Simulation summary

Task: estimate the DFT-r2SCAN result for the Cd_In-P_In associate in InP (indium phosphide) (charge state -1).
Answer: net atomic charge from Bader analysis for one P atom 1.2 Å from the center of the defect -0.55 e, net atomic charge from Bader analysis for one P atom 1.7 Å from the center of the defect -0.02 e, net atomic charge from Bader analysis for one P atom 2.6 Å from the center of the defect -0.58 e, net atomic charge from Bader analysis for one P atom 3.0 Å from the center of the defect -0.74 e, net atomic charge from Bader analysis for one In atom 3.3 Å from the center of the defect 0.83 e and net atomic charge from Bader analysis for one P atom 3.5 Å from the center of the defect -0.58 e